When *CHCCHCO → *CCCHCO + *H on CoSi$_2$(111) (Si-terminated) is calculated with optB88-vdW//rev-vdW-DF2 (remark: not checked against measurements), the reaction energy relative to isolated adsorbed species, without coadsorbate interactions is 0.78 eV.
We ran transition-state theory on HSE06-D3(BJ)//r2SCAN+rVV10 on (dimethylamino)trimethylsilane adsorbed on a-SiO$_2$ (4.1 Si-CH$_3$/nm²) (surface cell area 1.45 nm², p = 10 Pa) (remark: not checked against measurements; one patch of a glass that a learned potential made; the slab may have a lower form) and found that its log10 θ$_{eq}$ of the intact molecule at 250 °C, neglecting reactions is -7.0.
When magnesium oxide (Fm$\bar{3}$m) (tensile loading in the [100] direction, uniaxial stress state) is calculated with DFT (r2SCAN), the lowest vibrational frequency of a small supercell strained 10% in tension (rigid translations removed, imaginary shown as negative) is -0.91 THz.
When an ordered monolayer of the carboxylic acid C12H22O2 (R-COOH → RCOO* + ½ H2, R = undec-10-enyl) on pristine Cu(111) is calculated with optB88-vdW on rev-vdW-DF2 geometries (remark: this kind of calculation missed its lab check), the packing density with the lowest energy per molecule among 3.64, 4.55 and 5.21 is 5.21 molecules/nm².
We ran rev-vdW-DF2 on NH$_3$ on W(110) bearing a (2×1) half layer of O at threefold sites (molecularly adsorbed at 0.88 per nm²) (remark: not checked against measurements) and found that its E$_{ad}$ (negative values indicate attraction to the surface) is -1.10 eV.
When cyclo[CH2CH2CHCHCH] adsorbed on Al/Co-terminated CoAl(110) is calculated with RPBE//rev-vdW-DF2 (remark: the same calculation in rev-vdW-DF2 missed its lab check), the formation energy with CH$_4$(g) and H$_2$(g) as reference states is 5.73 eV.
When NO(ads) on Mo(111) (1.2 nm² surface supercell) is calculated with optB88-vdW//rev-vdW-DF2 (remark: the surface itself rearranges; at best metastable in rev-vdW-DF2; a forced packing, past saturation), the ΔE$_{ads}$ per adsorbate (mean, 17.5 nm^-2, negative = exothermic) is -2.17 eV.
When the gas-phase dissociative electron attachment e⁻ + HfCl3(NC4H8) → HfCl3⁻ + NC4H8 (ligand: pyrrolidino) is calculated with PBE0-D3(BJ)//ωB97X-D3(BJ) (remark: not checked against measurements), the thermodynamic energy threshold E$_{thr}$ at 0 K is 2.88 eV.
We ran r2SCAN+rVV10 on a 5-layer stack of BN in Ab Bc Ab Bc Ab stacking (sites lettered from the bottom, anions in capitals) and found that its vdW gap d$_{vdW}$ between layers 1 and 2 from the bottom (atomic plane to atomic plane) is 3.276 Å, its vdW gap d$_{vdW}$ between layers 2 and 3 from the bottom (atomic plane to atomic plane) is 3.261 Å, its vdW gap d$_{vdW}$ between layers 3 and 4 from the bottom (atomic plane to atomic plane) is 3.261 Å and its vdW gap d$_{vdW}$ between layers 4 and 5 from the bottom (atomic plane to atomic plane) is 3.276 Å.
When a Si atom (in C2H6Si; bonded to 2 C, and to 3 Co of the surface) of reacted SiMe3Cl (split into C2H6Si (on Co), CH3 (on Co) and Cl (on Co)) on pristine Co(0001) (areal coverage of 1.19 per square nanometer) is calculated with r2SCAN ΔSCF on r2SCAN+rVV10 geometries (remark: not checked against measurements; other products may be lower), the Si 2p3/2 CLS (reference: Si bonded to 3 C and Cl in gaseous SiMe3Cl, adsorbate-free surface WF added) is -2.74 eV, the initial-state part of the Si 2p3/2 shift (relative to Si bonded to 3 C and Cl in gaseous SiMe3Cl, after adding the adsorbate-free surface's work function) is 0.71 eV and the final-state (screening) part of the Si 2p3/2 shift (relative to Si bonded to 3 C and Cl in gaseous SiMe3Cl, after adding the adsorbate-free surface's work function) is -3.45 eV.
When complex of one oxygen vacancy and 2 hydrogen atoms near the a-HfO$_2$/a-In$_3$GaZn$_2$O$_8$ interface (0.5 Å into the a-In$_3$GaZn$_2$O$_8$ from interface 2) is calculated with DFT (r2SCAN) (remark: one site in one model; one charge is only metastable; the same calculation in HSE06 missed its lab check), the (+2/0) charge transition level above the VBM of amorphous In$_3$GaZn$_2$O$_8$ is 2.24 eV.
We ran transition-state theory on HSE06-D3(BJ)//r2SCAN+rVV10 on the reaction Ge-H* + PCl3 → Ge-Cl* + PHCl2 on Ge(100) (2×1) reconstructed surface with every dimer atom capped by one H (surface cell area 1.28 nm², p = 10 Pa) (remark: r2SCAN+rVV10 missed its lab check on sticking probabilities) and found that its log10 of the site-normalized net reaction rate in s⁻¹ at 150 °C, with competing channels neglected is -9.0, its log10 of the site-normalized net reaction rate in s⁻¹ at 250 °C, with competing channels neglected is -7.2, its log10 of the site-normalized net reaction rate in s⁻¹ at 350 °C, with competing channels neglected is -5.9 and its log10 of the site-normalized net reaction rate in s⁻¹ at 450 °C, with competing channels neglected is -4.9.
We ran DFT (r2SCAN) on O$_{\mathrm{i}}$ diffusion in titanium monosilicide (Pnma) (remark: not checked against measurements) and found that its 3D migration energy barrier E$_m$ without zero-point correction is 1.32 eV and its ZPE-corrected migration barrier for 3D diffusion is 1.30 eV.
We ran hybrid DFT (HSE06) on the fluorine–vacancy complex (F$_{\mathrm{O}}$–Va$_{\mathrm{O}}$) in baddeleyite-type hafnium oxide (charge -2, spin 1/2, on the O site with 4 Hf at a mean 2.20 Å and the O site with 3 Hf at a mean 2.08 Å, about C1 symmetry, nucleus: Hf with 7 O at 2.06 to 2.23 Å, 3.95 Å from the atom with the most spin) (remark: hardly checked against measurements for such a metal; the orbital term is left out, and may be large; the isotropic part lacks core polarization) and found that its isotropic hyperfine coupling constant of ¹⁷⁷Hf is 21.7 MHz and its dipolar ¹⁷⁷Hf hyperfine coupling constant T (A∥ = a$_{iso}$ + 2T) is -0.79 MHz.
When cyclo[CCHCHCHCH] adsorbed on Ru/Si-terminated CsCl-type RuSi(110) is calculated with rev-vdW-DF2 (remark: this method missed its lab check), the formation energy with CH$_4$(g) and H$_2$(g) as reference states is 5.68 eV.
We ran optB88-vdW//rev-vdW-DF2 on triniobium octabromide (R$\bar{3}$m) (remark: not checked against measurements; open d shells are described poorly without a U) and found that its E$_{form}$ (from solid Nb and Br₂ gas) is -1.26 eV atom⁻¹.